{"formula": "TaPd3", "sg": "Pmmn", "case": "(100) face, 6.8 Å film", "xc": "rev-vdW-DF2", "work function [eV]": 4.9}
{"formula": "Hf6GaP2", "sg": "P-62m", "case": "(10-10) face, 18.5 Å film", "xc": "optB88-vdW", "remark": "doubtful: it includes the strain energy of another functional's geometry", "surface energy [J/m2]": 1.9}